Calculated properties

ordered YIr2Ge0.5Si1.5 (P-4m2, tetragonal)
functional: DFT-PBEsol
density of states within about 0.4 eV of the Fermi level: 0.465 states/eV per atom

V2W (I4/mmm), neutral O interstitial, 27-atom cell
functional: DFT (LDA)
density of states within about 0.4 eV of the Fermi level: 0.942 states/eV per atom